First-principles data

When CdSe5Zn4 (space group I-4m2, no. 119) is calculated with PET-OMAD-S (machine-learned potential), the enthalpy of formation is -0.64 eV atom⁻¹.

We ran r2SCAN on HfPtSi (space group F-43m) and found that its enthalpy of formation is -1.10 eV atom⁻¹.

We ran revPBE on O4TiZr (space group Pmn21, no. 31) (remark: doubtful: it includes the strain energy of another functional's geometry) and found that its enthalpy of formation is -3.01 eV atom⁻¹. Experiment gives O4TiZr (Pbcn) a formation enthalpy of -2024.1 kJ/mol (298 K).

When H6KLaZn (space group P3m1, no. 156) is calculated with revPBE (remark: doubtful: it includes the strain energy of another functional's geometry), the enthalpy of formation is -0.21 eV atom⁻¹.

We ran LDA on Br2Cl3F3 (space group Cm, no. 8) (remark: doubtful: it includes the strain energy of another functional's geometry) and found that its enthalpy of formation is -0.68 eV atom⁻¹.

When Ge2HfSi (space group R3m, no. 160) is calculated with PBE, the enthalpy of formation is 0.32 eV atom⁻¹.

When BaO6SrV2 (space group Fm-3m, no. 225) is calculated with PBE (remark: doubtful: it includes the strain energy of another functional's geometry), the enthalpy of formation is -2.84 eV atom⁻¹.

We ran MACE-MPA-0 (machine-learned potential) on CuGaOSe (space group P3m1) and found that its enthalpy of formation is -0.68 eV atom⁻¹.

When CdIn2O6Sn (space group P-6m2, no. 187) is calculated with rev-vdW-DF2 (remark: doubtful: it includes the strain energy of another functional's geometry), the enthalpy of formation is -1.44 eV atom⁻¹.

We ran PBEsol on W2TeO9 (space group Cmmm) and found that its enthalpy of formation is -1.76 eV atom⁻¹.

We ran r2SCAN on Ba3Nb2O9Sn (space group Cmmm, no. 65) (remark: doubtful: it includes the strain energy of another functional's geometry) and found that its enthalpy of formation is -2.87 eV atom⁻¹.

We ran PBE on FePZr4 (space group P4/mcc, no. 124) and found that its enthalpy of formation is -0.56 eV atom⁻¹.

When CrMnO4 (space group Cmmm, no. 65) is calculated with PBE, the enthalpy of formation is -1.78 eV atom⁻¹.

When CdCl3Mg2Sb (space group P4/mmm, no. 123) is calculated with PET-OMAD-S (machine-learned potential), the enthalpy of formation is -1.03 eV atom⁻¹.

When BCaNaO3 (space group C2/c, no. 15) is calculated with LAK (remark: doubtful: it includes the strain energy of another functional's geometry), the enthalpy of formation is -2.78 eV atom⁻¹.

We ran MS2 on MoTe4W (space group P-6m2, no. 187) (remark: doubtful: it includes the strain energy of another functional's geometry) and found that its enthalpy of formation is -0.19 eV atom⁻¹.

When Cl3I3Rb2Sr2 (space group Pmmm, no. 47) is calculated with PBE, the enthalpy of formation is -1.98 eV atom⁻¹.

When Hf2MoSi4Zr (space group Pmmm, no. 47) is calculated with TPSS (remark: doubtful: it includes the strain energy of another functional's geometry), the enthalpy of formation is -0.40 eV atom⁻¹.

When Hf5N8Ti3 (space group C2/m, no. 12) is calculated with AM05 (remark: doubtful: it includes the strain energy of another functional's geometry), the enthalpy of formation is -2.03 eV atom⁻¹.

We ran PBEsol on Fe3SbO7 (space group R3m) (remark: doubtful: it includes the strain energy of another functional's geometry) and found that its enthalpy of formation is -0.98 eV atom⁻¹.

We ran PBE on Co3MoRu3Ti (space group Pm, no. 6) and found that its enthalpy of formation is -0.13 eV atom⁻¹.

When AuSbSn8 (space group C222, no. 21) is calculated with PBE, the enthalpy of formation is 0.05 eV atom⁻¹.

When Pb5STe4 (space group R3m, no. 160) is calculated with PBE, the enthalpy of formation is -0.28 eV atom⁻¹.

We ran PBE+D3(BJ) on MgO2Sn (space group Pm, no. 6) and found that its enthalpy of formation is -1.88 eV atom⁻¹.

When a free-standing 2D crystal of NbS4W is calculated with PET-MAD-S 1.6 (machine-learned potential), the enthalpy of formation is -1.07 eV atom⁻¹.

When CoAgAl2 (space group P4mm) is calculated with MACE-MPA-0 (machine-learned potential), the enthalpy of formation is -0.12 eV atom⁻¹.

We ran PBE on YScInN3 (space group Pm) and found that its enthalpy of formation is -1.06 eV atom⁻¹.

We ran r2SCAN+rVV10 on C3Nb2Ta (space group C2/m, no. 12) (remark: doubtful: it includes the strain energy of another functional's geometry) and found that its enthalpy of formation is -0.61 eV atom⁻¹.

We ran PBE on Ni3PdPt4 (space group P4mm, no. 99) and found that its enthalpy of formation is -0.04 eV atom⁻¹.

When In2PAs (space group P-4m2) is calculated with PBE, the enthalpy of formation is -0.23 eV atom⁻¹.

We ran PBEsol on Ge2IrNi (space group P21/m, no. 11) and found that its enthalpy of formation is -0.37 eV atom⁻¹.

We ran PBE on Ag2BrF (space group Pmmn, no. 59) and found that its enthalpy of formation is -0.67 eV atom⁻¹.